Computed values

vdW-DF-cx predicts that Na3Li(SO4)2·6H2O [R3c] has a cell volume per atom of 9.8 Å³ per atom.